When a (100)-oriented surface of Au2 P1 Rb1 Se4 in I222 (12.8 Å thick layer) is calculated with PET-MAD-S 1.6 (machine-learned potential), the E_surf is 0.26 J/m^2.
We ran PBEsol on a (101)-oriented surface of Ca4 In1 Sb1 in P4/mmm (17.2 Å thick layer) and found that its electronic density of states near the Fermi level (within about 0.2 eV) is 0.338 states/eV per atom.
We ran sX-LDA on a (010)-oriented surface of Cs2 Hg2 Sn1 Te4 in C2/m (9.4 Å thick layer) and found that its CBM depth below vacuum is 3.05 eV.
When As1 Sb2 Se1 Te1 in C2/m is calculated with HSE06+D3(BJ) (remark: doubtful: it includes the strain energy of another functional's geometry), the energy relative to the composition-weighted average of Sb2AsTe2 and Sb2AsSe2 in their C2/m forms is 15.24 meV atom⁻¹.
When a (100)-oriented surface of Ag1 Cu1 F3 in Pnma (8.3 Å thick layer) is calculated with PBEsol, the maximum site-projected spin moment is 0.674 Bohr magnetons.
When the (010) surface of InSb3Se6 in P21/m (8.2 Å film) is calculated with r2SCAN, the calculated smallest direct gap is 1.301 eV.
We ran HSE06 on Sn substituting for In (site 2 of 2) in Mg12PtIn3 in P4/mmm (1 in 6) and found that its electronic density of states near the Fermi level (within about 0.4 eV) is 0.356 states/eV per atom.
We ran LDA on pyrite-type GeN2 in Pa-3 and found that its calculated E_gap is 2.48 eV.
When a (10-10)-oriented surface of Al1 Ni3 Ta2 in P63/mmc (8.4 Å thick layer) is calculated with LDA, the electronic density of states near the Fermi level (within about 0.2 eV) is 1.378 states/eV per atom.
When Te substituting for P in InGa3PAs3 in P3m1 (1 in 4) is calculated with HSE06, the calculated maximum gap around the Fermi energy is 0.621 eV and the calculated energy of the lowest unoccupied state relative to the highest occupied state is 0.000 eV.
We ran PBEsol on the Al(Ag) (q = 0) defect in Ag2 Al7 Mg3 in R-3m (48-site supercell) and found that its electronic density of states near the Fermi level (within about 0.4 eV) is 0.356 states/eV per atom.
We ran HSE06 on the F(i) (q = 0) defect in Ni1 O6 Pt1 Sr3 in R-3c (44-site supercell) and found that its total spin magnetic moment of the cell is 9 Bohr magnetons and its maximum site-projected spin moment is 1.735 Bohr magnetons.
When Al4 Ni1 Rh2 in R-3m is calculated with TM (remark: doubtful: it includes the strain energy of another functional's geometry), the enthalpy of formation is -0.75 eV per atom.
We ran r²SCAN+rVV10 on Ag1 Ba4 Cu3 Sb4 Sr4 in P-43m (remark: doubtful: it includes the strain energy of another functional's geometry) and found that its enthalpy of formation is -0.69 eV per atom.
When the (110) surface of RhPtPd2Ga2 in Pmc21 (3.6 Å film) is calculated with HSE06, the electronic density of states near the Fermi level (within about 0.2 eV) is 0.490 states/eV per atom.
When the Hf(Ti) defect in Nb2 Ti1 in I4/mmm (1-in-9 replacement) is calculated with HSE06, the electronic density of states near the Fermi level (within about 0.4 eV) is 1.227 states/eV per atom.
We ran PET-OMat-S (machine-learned potential) on the Fe(Zr) defect in AlB2-type zirconium diboride in P6/mmm (1-in-8 replacement) and found that its substitutional energy is 3.80 eV.
We ran PBEsol on a (001)-oriented surface of Hf3 In1 Ti1 in Cmcm (6.5 Å thick layer) and found that its electronic density of states near the Fermi level (within about 0.2 eV) is 1.156 states/eV per atom.
When the V(S) (q = 0) defect (site 5 of 6) in ordered SnS1.5Te0.5 in P3m1 (48-atom supercell, referenced to the pure elements) is calculated with vdW-DF2 (remark: doubtful: it includes the strain energy of another functional's geometry), the ΔE_f is 1.02 eV.
We ran r2SCAN on a (001)-oriented surface of silver nitrate in P21212 (20.4 Å thick layer) and found that its E_surf is 0.29 J/m^2.
We ran HSE06 on a (111)-oriented surface of neptunium dioxide in Fm-3m (12.3 Å thick layer) and found that its net magnetization is 1.00 μB/atom.
When Ge1 Ni3 Se4 in I-42m is calculated with HSE06, the calculated E_gap is 0.00 eV.
When La4 O4 Pb1 Sn3 in I4mm is calculated with r2SCAN, the enthalpy of formation is -2.36 eV per atom.
When the In(Sn) defect (site 1 of 3) in Fe5 Sn7 in I4mm (1-in-21 replacement) is calculated with PBEsol, the electronic density of states near the Fermi level (within about 0.4 eV) is 0.748 states/eV per atom, the degree of spin polarisation around E_F is -41.51 %, the total spin magnetic moment of the cell is 20.92 Bohr magnetons and the maximum site-projected spin moment is 1.909 Bohr magnetons.
We ran rVV10 on an ultrathin sheet of C6 Fe1 N6 Pb2 in P-3 (number of layers: 1) and found that its cleavage energy is 0.74 J/m^2.
We ran LDA on ordered In0.6Ga0.4As0.2Sb0.8 in Imm2 and found that its calculated E_gap is 0.00 eV.
When a (11-20)-oriented surface of Br1 H1 O1 Sr1 in P63mc (4.1 Å thick layer) is calculated with MS-PBEl, the CBM depth below vacuum is 1.48 eV.
We ran HSE06 on the Li(Zn) defect (site 1 of 5) in ordered Mg0.375Zn0.625Se0.5Te0.5 in Pm (1-in-10 replacement) (remark: doubtful: it includes the strain energy of another functional's geometry) and found that its substitutional energy is 0.41 eV.
We ran rev-vdW-DF2 on the Ga(Ge) defect (8-fold site) in Ge3 Sr5 in I4/mcm (1-in-12 replacement) and found that its electronic density of states near the Fermi level (within about 0.4 eV) is 0.647 states/eV per atom.
When Fe4 Pd1 Pt1 in F-43m is calculated with LDA, the electronic density of states near the Fermi level (within about 0.4 eV) is 0.957 states/eV per atom, the degree of spin polarisation around E_F is -4.90 % and the maximum site-projected spin moment is 2.167 Bohr magnetons.
We ran B3LYP on Cu1 O14 S2 Te2 Y2 in P-1 and found that its calculated E_gap is 3.95 eV.
We ran HSE06 on the Pb(Sb) defect in Fe1 Sb3 Zr5 in P63/mcm (1-in-12 replacement) (remark: doubtful: the cell may not be fully relaxed) and found that its total spin magnetic moment of the cell is 5.987 Bohr magnetons and its maximum site-projected spin moment is 2.444 Bohr magnetons.